{"compound": "Ga dangling bond (two As and one O neighbours) near the interface of Al2O3 on Ga-terminated GaAs(001)", "system": "0.5 Å into GaAs from its cation-terminated (001) underside, which forms interface 2 with Al2O3", "method": "r2SCAN", "remark": "one site in one model; the same calculation in HSE06 failed its lab check on Si and SiC", "transition level above valence band of GaAs (+1/0) [eV]": 0.54, "transition level above valence band of GaAs (0/-1) [eV]": 0.80}